Simulation summary

Compound, Symmetry, Functional, Remark, Energy released by reactive uptake of N2 in the random-phase approximation [eV per molecule]
Sr2RhGa, R3m, "the RPA on a reaction (on r2SCAN's orbitals, with some energies from r2SCAN+rVV10)", from its rivals, 3.90